formula & symmetry & theory & ΔE(VB1–VB2) [eV] \\
\hline
hexagonal caesium lithium molybdate & #173 & r²SCAN & 0.00 \\
tetragonal magnesium selenide & #136 & r²SCAN+rVV10 & 0.04 \\
rhombohedral potassium bismuth disulfide & #166 & r²SCAN+rVV10 & 0.59 \\
trigonal Li2ZrBr6 & #162 & r²SCAN+rVV10 & 0.02 \\